Computed values

| Compound | Space group | System | Method | Remark | Result | measured |
|---|---|---|---|---|---|---|
| monoclinic W2MoGeSi5 | Cm, no. 8 | - | r2SCAN+rVV10 | - | near-Fermi-level density of states (DOS, window half-width ≈ 0.2 eV) 0.074 states/eV per atom | - |
| cubic Fe | Im-3m, no. 229 | initial structure: Fmmm | TPSS | - | near-Fermi-level density of states (DOS, window half-width ≈ 0.2 eV) 0.842 states/eV per atom; mean Fermi velocity ⟨vF⟩ 4.416 10⁵ m/s; spin polarization ratio near the Fermi energy 47.95 %; largest atomic spin magnetic moment 2.210 μ_B | ordered moment = 2.2 μB (for Fe, polarized neutron diffraction) |
| ε-TiH2 | I4/mmm | +0.8% biaxial strain in the (001) plane | rSCAN | - | near-Fermi-level density of states (DOS, window half-width ≈ 0.2 eV) 0.294 states/eV per atom; mean Fermi velocity ⟨vF⟩ 3.061 10⁵ m/s | - |
| hexagonal TaInS2 | P-6m2, no. 187 | - | GGA-PBE | - | near-Fermi-level density of states (DOS, window half-width ≈ 0.2 eV) 0.379 states/eV per atom; mean Fermi velocity ⟨vF⟩ 4.893 10⁵ m/s; VRH shear modulus G 26.62 GPa; Hill-averaged Young's modulus 68.58 GPa; elastic stiffness constant C11 144.5 GPa; elastic stiffness constant C12 41.27 GPa | - |
| WMoRu6 | P-6m2 | -1% biaxial strain in the (0001) plane | GGA-PBE | - | near-Fermi-level density of states (DOS, window half-width ≈ 0.2 eV) 0.978 states/eV per atom | - |
| Lu2In3Sn3 | Pmm2 | - | LAK | - | near-Fermi-level density of states (DOS, window half-width ≈ 0.2 eV) 0.480 states/eV per atom | - |
| monoclinic CoNi3SiV3 | Pm, no. 6 | - | DFT-LDA | - | near-Fermi-level density of states (DOS, window half-width ≈ 0.2 eV) 1.155 states/eV per atom; spin polarization ratio near the Fermi energy 11.58 %; largest atomic spin magnetic moment 0.395 μ_B | - |
| tetragonal CdSn3Se4 | P4mm, no. 99 | - | rev-vdW-DF2 | doubtful | near-Fermi-level density of states (DOS, window half-width ≈ 0.2 eV) 0.232 states/eV per atom | - |
| SiGe | P63/mmc | - | LDA (VWN) | doubtful | near-Fermi-level density of states (DOS, window half-width ≈ 0.2 eV) 0.357 states/eV per atom | - |
| tetragonal InAs | P4/nmm, no. 129 | - | optB88-vdW | doubtful | near-Fermi-level density of states (DOS, window half-width ≈ 0.2 eV) 0.218 states/eV per atom; mean Fermi velocity ⟨vF⟩ 4.514 10⁵ m/s | - |
| cubic IrCoAl2 | Fm-3m, no. 225 | -1% [111] uniaxial strain | GGA-PBEsol | - | near-Fermi-level density of states (DOS, window half-width ≈ 0.2 eV) 0.383 states/eV per atom; mean Fermi velocity ⟨vF⟩ 3.643 10⁵ m/s; energy relative to the unstrained structure 1.400 meV atom⁻¹; stress along the uniaxial loading direction (positive for tension) -3.577 GPa | - |
| Pd3Ru2PtSi3 | Amm2 | -1% biaxial strain in the (001) plane | GGA-PBE | - | near-Fermi-level density of states (DOS, window half-width ≈ 0.2 eV) 0.576 states/eV per atom; energy relative to the unstrained structure 1.623 meV atom⁻¹; mean in-plane normal stress in the tension-positive convention -1.754 GPa | - |
| monoclinic W3Ru | P2/m, no. 10 | [010]–[100] shear strain: +3.6% | TPSS | - | near-Fermi-level density of states (DOS, window half-width ≈ 0.2 eV) 0.858 states/eV per atom; mean Fermi velocity ⟨vF⟩ 4.453 10⁵ m/s | - |
| Pt3SSe2Te3 | - | sheet | PW91 | doubtful | near-Fermi-level density of states (DOS, window half-width ≈ 0.2 eV) 0.249 states/eV per atom | - |
| rhombohedral AlCu | R-3m, no. 166 | +0.5% [0001] uniaxial strain | AM05 | - | near-Fermi-level density of states (DOS, window half-width ≈ 0.2 eV) 0.333 states/eV per atom; mean Fermi velocity ⟨vF⟩ 9.247 10⁵ m/s | - |
| orthorhombic NbVN2 | Pmm2, no. 25 | - | GGA-PBEsol | - | near-Fermi-level density of states (DOS, window half-width ≈ 0.2 eV) 0.136 states/eV per atom | - |
| orthorhombic PtPdGe2 | Pmn21, no. 31 | at a pressure of 7.5 GPa | GGA-PBE | - | near-Fermi-level density of states (DOS, window half-width ≈ 0.2 eV) 0.250 states/eV per atom | - |
| trigonal Cd3STe2 | P-3m1, no. 164 | - | optB88-vdW | - | near-Fermi-level density of states (DOS, window half-width ≈ 0.2 eV) 0.290 states/eV per atom | - |
| monoclinic CoPd2Au2Cu | Pm, no. 6 | (001) plane strained biaxially by +2%, remaining dimensions unchanged | GGA-PBEsol | - | near-Fermi-level density of states (DOS, window half-width ≈ 0.2 eV) 1.023 states/eV per atom; spin polarization ratio near the Fermi energy -65.42 %; largest atomic spin magnetic moment 2.037 μ_B | - |
| hexagonal Sc2In | P63/mmc, no. 194 | -3.6% isotropic strain within the (10-10) plane | GGA-PBEsol | - | near-Fermi-level density of states (DOS, window half-width ≈ 0.2 eV) 1.288 states/eV per atom; energy relative to the unstrained structure 25.82 meV atom⁻¹; mean in-plane normal stress in the tension-positive convention -5.380 GPa | - |
| Cs | Im-3m | +3% biaxial strain in the (111) plane | GGA-PBEsol | - | near-Fermi-level density of states (DOS, window half-width ≈ 0.2 eV) 1.257 states/eV per atom; mean Fermi velocity ⟨vF⟩ 5.449 10⁵ m/s; mean in-plane normal stress in the tension-positive convention 0.092 GPa | - |
| orthorhombic GdLaRu4Si4 | Cmmm, no. 65 | +1% isotropic strain within the (010) plane | r²SCAN | - | near-Fermi-level density of states (DOS, window half-width ≈ 0.2 eV) 0.471 states/eV per atom; spin polarization ratio near the Fermi energy -2.23 %; largest atomic spin magnetic moment 6.826 μ_B | - |
| tetragonal SrFeCO2 | P4/mmm, no. 123 | -3% [001] uniaxial strain | revTPSS | - | near-Fermi-level density of states (DOS, window half-width ≈ 0.2 eV) 0.313 states/eV per atom; spin polarization ratio near the Fermi energy -1.86 %; largest atomic spin magnetic moment 1.970 μ_B | - |
| trigonal Bi2SbTe3 | P-3m1, no. 164 | -0.8% isotropic strain within the (0001) plane | GGA-PBEsol | - | near-Fermi-level density of states (DOS, window half-width ≈ 0.2 eV) 0.577 states/eV per atom; energy relative to the unstrained structure 0.688 meV atom⁻¹; mean in-plane normal stress in the tension-positive convention -0.390 GPa | - |
| Si5Ge2Sn3 | Cm | - | r²SCAN | doubtful: the k-mesh, or the interpolation on it, may be too coarse | near-Fermi-level density of states (DOS, window half-width ≈ 0.2 eV) 0.055 states/eV per atom | - |
| trigonal ScGe2GaTe5 | P3m1, no. 156 | - | r²SCAN | - | near-Fermi-level density of states (DOS, window half-width ≈ 0.2 eV) 0.367 states/eV per atom | - |
| rhombohedral Hf4ZrCN4 | R3m, no. 160 | +2% isotropic strain within the (0001) plane | GGA-PBE | - | near-Fermi-level density of states (DOS, window half-width ≈ 0.2 eV) 0.312 states/eV per atom; energy relative to the unstrained structure 13.67 meV atom⁻¹; mean in-plane normal stress in the tension-positive convention 9.229 GPa | - |
| hexagonal MoVS2Se2 | P-6m2, no. 187 | - | PBE+D3(BJ) | - | near-Fermi-level density of states (DOS, window half-width ≈ 0.2 eV) 0.246 states/eV per atom; spin polarization ratio near the Fermi energy -6.27 %; largest atomic spin magnetic moment 0.778 μ_B | - |
| tetragonal Sb2S2Te | I4/mmm, no. 139 | at a pressure of 1 GPa | GGA-PBE | doubtful | near-Fermi-level density of states (DOS, window half-width ≈ 0.2 eV) 0.137 states/eV per atom | - |
| TaSiC2 | P3m1 | +3% biaxial strain in the (0001) plane | GGA-PBE | - | near-Fermi-level density of states (DOS, window half-width ≈ 0.2 eV) 0.485 states/eV per atom; mean Fermi velocity ⟨vF⟩ 3.399 10⁵ m/s; energy relative to the unstrained structure 25.42 meV atom⁻¹; mean in-plane normal stress in the tension-positive convention 10.83 GPa | - |
| Ru3Ir2Co | C2/m | +1% biaxial strain in the (100) plane, other dimensions held | DFT-LDA | - | near-Fermi-level density of states (DOS, window half-width ≈ 0.2 eV) 1.088 states/eV per atom; largest atomic spin magnetic moment 0.003 μ_B | - |
| orthorhombic SnPbGe2 | Pmn21, no. 31 | (001) plane strained biaxially by -3%, remaining dimensions unchanged | r²SCAN | - | near-Fermi-level density of states (DOS, window half-width ≈ 0.2 eV) 0.057 states/eV per atom; mean in-plane normal stress in the tension-positive convention -3.819 GPa | - |